{"compound": "NaSi(CN2)N", "space_group": "Pca2_1, No. 29", "method": "r²SCAN", "mean surface energy of the equilibrium shape [J/m²]": 0.68, "share of the equilibrium shape on its main form of face [%]": 56, "flatness of the equilibrium shape": 2.28}
{"compound": "350 °C-annealed GaSb with an AlSb content of 40% and germanium doping of 10^20.05 cm⁻³ (growth conditions: 700 °C, anion share 0, 10^−3 bar hydrogen)", "method": "HSE (33% exact exchange) with Kumagai-Oba correction", "acceptor level [eV]": 0.0193}
{"compound": "LiYPtPb", "space_group": "F-43m, No. 216", "method": "r²SCAN", "density [g/cm³]": 10.55, "cohesive energy [eV/atom]": 4.38}
{"compound": "Cu2O grown in a hydrogen ambient (10^−2 bar, 600 °C, anion share 0.2) with Na at a doping level of 10^18 cm⁻³ and given a post-growth anneal at 400 °C", "method": "VASP (PBEsol with hybrid band edges)", "remark": "hydrogen from H2 or its compound with the anion, whichever gives it the lower chemical potential", "acceptor level [eV]": 0.145}
{"compound": "LuIr4B4", "space_group": "P4_2/n, No. 86", "method": "a learned potential, quasi-harmonic to first order, on a structure that the potential relaxed and DFT didn't", "mean linear thermal expansion at 300 K by a learned potential [10⁻⁶/K]": 7.3, "mean linear thermal expansion from 300 to 1000 K by a learned potential [10⁻⁶/K]": 8.3, "mean Grüneisen parameter at 300 K by a learned potential": 2.03, "thermal pressure coefficient at 300 K by a learned potential [MPa/K]": 6.02, "thermal expansion along a at 300 K by a learned potential [10⁻⁶/K]": 6.5, "thermal expansion along b at 300 K by a learned potential [10⁻⁶/K]": 6.5}
{"compound": "LaIrZn", "space_group": "Pnma, No. 62", "method": "r²SCAN", "net moment [μB per atom]": 0.00}
{"compound": "MgNiF6", "space_group": "R-3, No. 148", "method": "r²SCAN", "density [g/cm³]": 3.73, "energy above competing phases [meV/atom]": -83, "cohesive energy [eV/atom]": 3.96}
{"compound": "Co2VSi", "space_group": "Fm-3m", "method": "r²SCAN", "largest atomic moment [μB]": 1.20, "magnetisation [T]": 0.78, "size of the spin polarisation at Fermi level [%]": 100, "lead of parallel spins over the best other order [meV per magnetic atom]": 99}
{"compound": "hexagonal close-packed Os", "method": "GGA-PBE", "net moment [μB per atom]": 0.00}
{"compound": "Ca6IrPt2", "space_group": "P-62m, No. 189", "method": "r²SCAN", "energy of formation [eV per atom]": -0.66}
{"compound": "CsAg", "space_group": "R-3m, No. 166", "method": "r2SCAN+rVV10", "volume [Å³ per atom]": 50.2}
{"compound": "+0.6%-strained GaAs with germanium doping of 2×10¹³ cm⁻³", "method": "effective-mass theory with HSE06 parameters and dopant level, in ionisation statistics", "freeze-out temperature [K]": 36.3}
{"compound": "Ba3Cd2Zn4O9", "space_group": "C2/m, No. 12", "method": "r²SCAN", "density [g/cm³]": 6.74, "energy above competing phases [meV/atom]": 39, "cohesive energy [eV/atom]": 4.14}
{"compound": "(110)-oriented Y2RuGe surface", "space_group": "Fm-3m, No. 225", "method": "r²SCAN", "work function [eV]": 3.20}
{"compound": "GaP with 2×10¹³ cm⁻³ Mg at +0.6% strain", "method": "VASP (r2SCAN)", "remark": "the next with an even envelope", "splitting to the next level [meV]": 33.3}
{"compound": "LaTiGe", "space_group": "I4/mmm, No. 139", "method": "r2SCAN+rVV10", "energy of formation [eV per atom]": -0.73}